{"compound": "low-density non-crystalline InGaZnO4 (mass density 5.53 g/cm³)", "system": "O atom (bonded to 2 In and 1 Zn; 2.79 Å from the defect) at interstitial H (charge -1; as H on metal; nearest metals Ga at 1.7 Å, Zn at 1.8 Å, Zn at 2.1 Å, Zn at 3.3 Å and Ga at 3.7 Å)", "method": "LAK on r²SCAN geometries", "remark": "such values missed their lab check; a learned potential made the glass; usually not the lowest form at this charge; includes a lasting rearrangement of the glass", "¹⁷O NMR quadrupolar coupling parameter C_Q [MHz]": 4.55}